Calculated properties

Q: What does r²SCAN shifted to the HSE06 gap give for tetragonal IrNaK2O4 (space group I-4, #82)?
A: The index of refraction at 589 nm for light polarized perpendicular to the c-axis is 2.06 and the refractive index at 589 nm for light polarized along c is 1.49.

Q: What does r²SCAN+U+rVV10 shifted to the HSE06 gap give for trigonal HfMnBr6 (space group P-31c, #163)?
A: The index of refraction at 589 nm for light polarized perpendicular to the c-axis is 2.10 and the refractive index at 589 nm for light polarized along c is 2.06.

Q: What does r²SCAN+rVV10 shifted to the HSE06 gap give for monoclinic Bi3SmS6 (space group P21/m, #11)?
A: The refractive index n for 589 nm light polarised normal to (001) is 3.54, the refractive index along the b axis at 589 nm is 3.58 and the real part of the refractive index for E ∥ a at 589 nm is 3.64.

Task: estimate the r²SCAN shifted to the HSE06 gap result for hexagonal Gd2O3 (space group P-3m1).
Answer: index of refraction at 589 nm for light polarized perpendicular to the c-axis 2.08 and refractive index at 589 nm for light polarized along c 2.04
As measured, Gd2O3 (Ia-3) has a refractive index of 1.96.

Q: What does r²SCAN+rVV10 shifted to the HSE06 gap give for C16H8F8I4S2 (space group P-1)?
A: The refractive index n at 37° from [010] (λ = 589 nm) is 1.66, the refractive index at 589 nm at 44° to the c axis is 1.86 and the refractive index at 589 nm at 50° to the c axis is 2.23.

Task: estimate the r²SCAN+rVV10 shifted to the HSE06 gap result for K2EuSiSe5 (space group P21/c).
Answer: refractive index at 589 nm at 44° to the c axis 2.44, refractive index along the b axis at 589 nm 2.84 and refractive index for 589 nm light polarised at an angle of 45° to the a-axis 3.07

Q: What does r²SCAN shifted to the HSE06 gap give for monoclinic OsHgCs2F6 (space group C2/m, #12)?
A: The refractive index at 589 nm at 46° to the c axis is 1.63, the refractive index for 589 nm light polarised at an angle of 16° to the a-axis is 1.64 and the refractive index along the b axis at 589 nm is 1.65.

Q: What does r²SCAN shifted to the HSE06 gap give for monoclinic Al2SrO4 (space group C2, #5)?
A: The refractive index at 589 nm at 28° to the c axis is 1.64, the refractive index along the b axis at 589 nm is 1.64 and the refractive index for 589 nm light polarised at an angle of 32° to the a-axis is 1.65.
In experiments on Al2SrO4 (P21), the refractive index is 1.649 (at 589 nm, least principal value).